Computed values

formula & space group & method & result & lab value \\
\hline
CuAl2Se4 & P-42m & PET-OMAD-S (machine-learned potential) & softest optical mode frequency at q = 0 (negative if unstable) 36.43 cm-1 & - \\
NbCu2 & Immm & DFT (PBEsol) & softest optical mode frequency at q = 0 (negative if unstable) 126.1 cm-1 & - \\
La4O4TeS & Cmmm & r²SCAN+D4 & softest optical mode frequency at q = 0 (negative if unstable) 53.60 cm-1; mean electronic dielectric constant ε_∞ 5.668; static refractive index n(0) averaged over directions 2.381 & - \\
hafnium monosulfide & I41md & optB86b-vdW & softest optical mode frequency at q = 0 (negative if unstable) 124.7 cm-1 & - \\
RbBe2F5 & C2 & r2SCAN meta-GGA & softest optical mode frequency at q = 0 (negative if unstable) 56.77 cm-1; mean electronic dielectric constant ε_∞ 1.841; static refractive index n(0) averaged over directions 1.357 & RbBe2F5 (phase not stated): refractive index 1.332 (mean index) \\
SrMo2Si2C & P4/mmm & HSE06 hybrid DFT & softest optical mode frequency at q = 0 (negative if unstable) 141.4 cm-1 & - \\
TaB2 & Pmmn & MACE-MPA-0 (machine-learned potential) & softest optical mode frequency at q = 0 (negative if unstable) 127.2 cm-1 & - \\
Ba2GaNbO6 & Fm-3m & r2SCAN meta-GGA & softest optical mode frequency at q = 0 (negative if unstable) 130.8 cm-1; mean κ_lat (T = 300 K) 7.165 W/(m K); average κ_L at 300 K (isotopically pure) 7.198 W/(m K) & - \\